DFT results

When double perovskite NaLa2TaO6 is calculated with r²SCAN shifted to the HSE06 gap, the direct absorption onset at α = 1 μm⁻¹ is 5.96 eV, the calculated onset–gap separation (E_onset − E_gap) is 0.26 eV, the direct absorption onset at α = 10 μm⁻¹ is 6.22 eV, the direct optical absorption coefficient α at λ = 589 nm is 0.00 per μm and the ideal solar cell efficiency η (thickness L = 0.5 μm, direct absorption) is 0.0 %.
When Br2 Na5 S4 Sb1 in Amm2 is calculated with r²SCAN+rVV10 shifted to the HSE06 gap, the direct absorption onset at α = 1 μm⁻¹ is 3.67 eV, the calculated onset–gap separation (E_onset − E_gap) is 0.31 eV, the direct absorption onset at α = 10 μm⁻¹ is 3.88 eV, the direct optical absorption coefficient α at λ = 589 nm is 0.00 per μm and the ideal solar cell efficiency η (thickness L = 0.5 μm, direct absorption) is 0.6 %.
When C3H6ClN3O4 in Cmc21 is calculated with r²SCAN+rVV10 shifted to the HSE06 gap, the direct absorption onset at α = 1 μm⁻¹ is 3.88 eV, the calculated onset–gap separation (E_onset − E_gap) is 0.15 eV, the direct absorption onset at α = 10 μm⁻¹ is 5.49 eV, the direct optical absorption coefficient α at λ = 589 nm is 0.00 per μm and the ideal solar cell efficiency η (thickness L = 0.5 μm, direct absorption) is 0.1 %.
We ran r²SCAN shifted to the HSE06 gap on Cs1 H4 K1 Mg1 in Cmcm and found that its direct absorption onset at α = 1 μm⁻¹ is 4.20 eV, its calculated onset–gap separation (E_onset − E_gap) is 0.24 eV, its direct absorption onset at α = 10 μm⁻¹ is 4.40 eV, its direct optical absorption coefficient α at λ = 589 nm is 0.00 per μm and its ideal solar cell efficiency η (thickness L = 0.5 μm, direct absorption) is 0.0 %.
When Ba2 Ge1 O4 in P21/m is calculated with r²SCAN shifted to the HSE06 gap, the direct absorption onset at α = 1 μm⁻¹ is 5.69 eV, the calculated onset–gap separation (E_onset − E_gap) is 0.09 eV, the direct absorption onset at α = 10 μm⁻¹ is 6.48 eV, the direct optical absorption coefficient α at λ = 589 nm is 0.00 per μm and the ideal solar cell efficiency η (thickness L = 0.5 μm, direct absorption) is 0.0 %.
We ran r²SCAN+rVV10 shifted to the HSE06 gap on C15H8F2O in Pmn21 and found that its direct absorption onset at α = 1 μm⁻¹ is 3.78 eV, its calculated onset–gap separation (E_onset − E_gap) is 0.17 eV, its direct absorption onset at α = 10 μm⁻¹ is 4.09 eV, its direct optical absorption coefficient α at λ = 589 nm is 0.00 per μm and its ideal solar cell efficiency η (thickness L = 0.5 μm, direct absorption) is 0.2 %.
We ran r²SCAN+U+rVV10 shifted to the HSE06 gap on CrF4 in C2/c and found that its direct absorption onset at α = 1 μm⁻¹ is 3.34 eV, its calculated onset–gap separation (E_onset − E_gap) is 0.05 eV, its direct absorption onset at α = 10 μm⁻¹ is 5.02 eV, its direct optical absorption coefficient α at λ = 589 nm is 0.00 per μm and its ideal solar cell efficiency η (thickness L = 0.5 μm, direct absorption) is 2.0 %.
We ran r²SCAN+rVV10 shifted to the HSE06 gap on Be1 O5 Se2 in P-1 and found that its direct absorption onset at α = 1 μm⁻¹ is 4.81 eV, its calculated onset–gap separation (E_onset − E_gap) is 0.05 eV, its direct absorption onset at α = 10 μm⁻¹ is 4.88 eV, its direct optical absorption coefficient α at λ = 589 nm is 0.00 per μm and its ideal solar cell efficiency η (thickness L = 0.5 μm, direct absorption) is 0.0 %.
When F3 H2 Na1 in Pnma is calculated with r²SCAN shifted to the HSE06 gap, the direct absorption onset at α = 1 μm⁻¹ is 9.95 eV, the calculated onset–gap separation (E_onset − E_gap) is 0.30 eV, the direct absorption onset at α = 10 μm⁻¹ is 10.35 eV, the direct optical absorption coefficient α at λ = 589 nm is 0.00 per μm and the ideal solar cell efficiency η (thickness L = 0.5 μm, direct absorption) is 0.0 %.
When C12H12N4O7 in P21 is calculated with r²SCAN+rVV10 shifted to the HSE06 gap, the direct absorption onset at α = 1 μm⁻¹ is 3.04 eV, the calculated onset–gap separation (E_onset − E_gap) is 0.00 eV, the direct absorption onset at α = 10 μm⁻¹ is 3.09 eV, the direct optical absorption coefficient α at λ = 589 nm is 0.00 per μm and the ideal solar cell efficiency η (thickness L = 0.5 μm, direct absorption) is 4.1 %.
When Co1 Cr1 F6 Na1 in P-31c is calculated with r²SCAN+U shifted to the HSE06 gap, the direct absorption onset at α = 1 μm⁻¹ is 5.37 eV, the calculated onset–gap separation (E_onset − E_gap) is 0.15 eV, the direct absorption onset at α = 10 μm⁻¹ is 6.30 eV, the direct optical absorption coefficient α at λ = 589 nm is 0.00 per μm and the ideal solar cell efficiency η (thickness L = 0.5 μm, direct absorption) is 0.0 %.
We ran r²SCAN+U shifted to the HSE06 gap on Mn1 O3 Zn1 in Pnma and found that its direct absorption onset at α = 1 μm⁻¹ is 3.33 eV, its calculated onset–gap separation (E_onset − E_gap) is 0.34 eV, its direct absorption onset at α = 10 μm⁻¹ is 3.44 eV, its direct optical absorption coefficient α at λ = 589 nm is 0.00 per μm and its ideal solar cell efficiency η (thickness L = 0.5 μm, direct absorption) is 2.3 %.